DFT results

DFT (r2SCAN) predicts that TiWMoCo5 (No. 38) has a density of electronic states g(E) within roughly 0.4 eV on either side of the Fermi level of 0.931 states/eV per atom, a near-EF spin polarization of -5.19 % and a largest atomic spin magnetic moment of 1.316 μB. rSCAN gives Hf substituting for Zr in ScZrCoZn (F-43m) (25% Hf) a density of electronic states g(E) within roughly 0.4 eV on either side of the Fermi level of 0.713 states/eV per atom. revTPSS predicts that Ir2AlInO8 (No. 2) has a density of electronic states g(E) within roughly 0.4 eV on either side of the Fermi level of 0.476 states/eV per atom. mBEEF gives Ag4TeSe5 (I4/m) a density of electronic states g(E) within roughly 0.4 eV on either side of the Fermi level of 0.474 states/eV per atom. rev-vdW-DF2 gives MnAsS4 (C2/m) a density of electronic states g(E) within roughly 0.4 eV on either side of the Fermi level of 0.303 states/eV per atom, a near-EF spin polarization of -40.04 % and a largest atomic spin magnetic moment of 2.341 μB. TM gives Ca2Ag3AlSn4 (C222) a density of electronic states g(E) within roughly 0.4 eV on either side of the Fermi level of 0.227 states/eV per atom. DFT (PBEsol) predicts that Y3Pd2Sn3 (P31m) has a density of electronic states g(E) within roughly 0.4 eV on either side of the Fermi level of 0.484 states/eV per atom. DFT (r2SCAN) predicts that Sc3Ir2Ga3 (No. 157) has a density of electronic states g(E) within roughly 0.4 eV on either side of the Fermi level of 0.572 states/eV per atom. DFT (r2SCAN) predicts that neutral calcium on the rhodium site in CaRh2B2 (No. 70) (30 atoms/cell) has a density of electronic states g(E) within roughly 0.4 eV on either side of the Fermi level of 0.303 states/eV per atom. r2SCAN+SOC predicts that a neutral niobium vacancy (site 2 of 6) in Nb14RuPt (No. 65) (32 atoms/cell) has a density of electronic states g(E) within roughly 0.4 eV on either side of the Fermi level of 0.895 states/eV per atom. DFT (PBEsol) gives HfNb2C3 (No. 164) a density of electronic states g(E) within roughly 0.4 eV on either side of the Fermi level of 0.308 states/eV per atom. DFT (PBEsol) gives TiHfZr7 (No. 187) a density of electronic states g(E) within roughly 0.4 eV on either side of the Fermi level of 1.049 states/eV per atom and a mixing energy relative to TiZr8 and TiHf8 in the P6/mmm structure of -16.00 meV atom⁻¹. DFT (PBEsol) predicts that sulfur on the selenium site (5-fold site) in Pd3Se4 (No. 2) (sublattice concentration 1/20) has a density of electronic states g(E) within roughly 0.4 eV on either side of the Fermi level of 0.488 states/eV per atom. DFT (r2SCAN) predicts that a neutral Ag vacancy (next to 7 Ag and 5 Al) in Ag4Al3 (Immm) (35-atom cell) has a density of electronic states g(E) within roughly 0.4 eV on either side of the Fermi level of 0.270 states/eV per atom. mBEEF predicts that Ba7Al4Ge9 (No. 42) has a density of electronic states g(E) within roughly 0.4 eV on either side of the Fermi level of 0.295 states/eV per atom. mTASK gives a neutral Al-on-Hf antisite (6-fold site) in Hf3AlN2 (P63/mmc) (48-atom cell) a density of electronic states g(E) within roughly 0.4 eV on either side of the Fermi level of 0.297 states/eV per atom. HSE12s gives neutral silver on the scandium site (8-fold site) in Sc4Ag2CuAl (No. 166) (32 atoms/cell) a density of electronic states g(E) within roughly 0.4 eV on either side of the Fermi level of 0.566 states/eV per atom. GFN1-xTB (tight binding) gives TaW3SSe7 (No. 8) (remark: doubtful: a reported test of magnetic order or of stability may not show what is said of it) a density of electronic states g(E) within roughly 0.4 eV on either side of the Fermi level of 0.340 states/eV per atom. N12 predicts that tin on the aluminum site in RuNiGaAl (No. 47) (12.5% Sn substitution) has a density of electronic states g(E) within roughly 0.4 eV on either side of the Fermi level of 0.367 states/eV per atom. DFT (PBEsol) predicts that NiRh2S4 (No. 141) has a density of electronic states g(E) within roughly 0.4 eV on either side of the Fermi level of 0.577 states/eV per atom. DFT (r2SCAN) gives iron on the cobalt site in Heusler NbCo2Al (No. 225) (sublattice concentration 1/16) (remark: doubtful) a density of electronic states g(E) within roughly 0.4 eV on either side of the Fermi level of 0.226 states/eV per atom, a near-EF spin polarization of 86.75 %, a cell spin magnetic moment of 15 μB and a largest atomic spin magnetic moment of 1.308 μB. BEEF-vdW predicts that HfZr2TiN4 (No. 119) has a density of electronic states g(E) within roughly 0.4 eV on either side of the Fermi level of 0.419 states/eV per atom. DFT (PBEsol) predicts that niobium on the tantalum site in D022 TaAl3 (sublattice concentration 1/9) has a density of electronic states g(E) within roughly 0.4 eV on either side of the Fermi level of 0.182 states/eV per atom. optB88-vdW gives Nb5SiAs2 (No. 15) a density of electronic states g(E) within roughly 0.4 eV on either side of the Fermi level of 0.572 states/eV per atom. rev-vdW-DF2 gives rhenium on the gold site in NbAu2 (No. 191) (16.7% Re substitution) a density of electronic states g(E) within roughly 0.4 eV on either side of the Fermi level of 0.828 states/eV per atom. DFT (PBEsol) gives a neutral Y vacancy in Y2Ir3Ga (P63/mmc) (36-atom cell) a density of electronic states g(E) within roughly 0.4 eV on either side of the Fermi level of 0.737 states/eV per atom. vdW-DF3-opt2 gives gallium on the zinc site (site 2 of 5) in Ba2CuZn7 (No. 115) (7.14% Ga substitution) a density of electronic states g(E) within roughly 0.4 eV on either side of the Fermi level of 0.577 states/eV per atom. DFT (PBEsol) predicts that bismuth on the germanium site (4-fold site) in Y2Pd4GaGe3 (No. 21) (sublattice concentration 1/9) has a density of electronic states g(E) within roughly 0.4 eV on either side of the Fermi level of 0.556 states/eV per atom. r2SCAN+D3(BJ)-ATM gives indium on the aluminum site in Sr3TiAl2O9 (No. 164) (sublattice concentration 1/6) a density of electronic states g(E) within roughly 0.4 eV on either side of the Fermi level of 0.591 states/eV per atom. hybrid DFT (HSE06) predicts that Pb substituting for Sn (4-fold site) in La2Rh4GaSn3 (C222) (1 in 9) has a density of electronic states g(E) within roughly 0.4 eV on either side of the Fermi level of 0.534 states/eV per atom. BEEF-vdW gives yttrium on the ytterbium site (site 1 of 3) in Yb7Au3 (No. 186) (sublattice concentration 1/28) a density of electronic states g(E) within roughly 0.4 eV on either side of the Fermi level of 0.636 states/eV per atom. HISS predicts that a neutral B interstitial in Au3Bi5Sb (P31m) (27-atom cell) has a density of electronic states g(E) within roughly 0.4 eV on either side of the Fermi level of 0.387 states/eV per atom.